First-principles data

## SrSiF₆ (Fm3̄m)
HSE06 results
theoretical band gap E_g: 9.3 eV

## Li₃CeY₂Te₆ (C2/m)
HSE06 results
theoretical E_g (direct): 2.21 eV

## V₄MoS₈ (P6₃/mmc)
r2SCAN results
mean atoms-in-molecules (AIM) basin volume for Mo: 13.5 Å3
mean atoms-in-molecules (AIM) basin volume for V: 9.3 Å3
mean atoms-in-molecules (AIM) basin volume for S: 20.7 Å3

## Ca₂YCu₄Ge₄ (Immm)
r2SCAN results
unscreened Drude plasma frequency ħω_p: 3.76 eV
lowest principal unscreened plasma frequency: 2.94 eV
energy of the lowest-lying plasmon: 15.12 eV
percentage of solar radiation absorbed by an opaque slab: 50 %
VLT (10 nm film): 36 %
energy width ΔE of the hyperbolic window: 0.00 eV